Computed values

HSE06 predicts that La5P3Te [Cmcm] has a maximum magnetic moment on an individual atom of 0.08 μB and a magnetization of 0.03 T. r2SCAN+U predicts that AlVMoO4 [Imma] has a maximum magnetic moment on an individual atom of 2.14 μB, a magnetization of 0.00 T and a lowest energy among non-FM spin configurations, referenced to FM of -375 meV per magnetic atom. r2SCAN predicts that Mg6Sc7Ti5S24 [P-3m1] (remark: the magnetic order is undecided) has a maximum magnetic moment on an individual atom of 0.85 μB, a magnetization of 0.07 T, an absolute value of the spin polarization at EF of 100 % and a lowest energy among non-FM spin configurations, referenced to FM of 0.0 meV per magnetic atom. r2SCAN+U+rVV10 predicts that V2MoO7 [P-1] (remark: the magnetic order is undecided) has a maximum magnetic moment on an individual atom of 0.88 μB, a magnetization of 0.19 T and an absolute value of the spin polarization at EF of 100 %.